compound & case & functional & remark & integrated s spin density within the atom's PAW sphere [electrons] & p-electron spin moment of the atom within its PAW sphere [electrons] & local d spin magnetization in the PAW sphere [electrons] \\
\hline
amorphous InGaZnO$_{4}$ with a low mass density of 4.75 g cm⁻³ & In atom (neighbours O at 2.07, 2.11, 2.11, 2.18 and 2.27 Å; nearest metal Zn at 3.28 Å; 3.51 Å from the defect) at an O vacancy holding one H (charge 0; as H on metal; the missing O was bonded to 1 In and 3 Zn; nearest metals Zn at 1.8 Å, Zn at 1.9 Å, In at 2.1 Å, Zn at 2.3 Å and Zn at 3.4 Å) & HSE06 on r²SCAN geometries & a learned potential made the glass; this form is never the stable one in HSE06 & 0.001 & 0.000 & 0.000 \\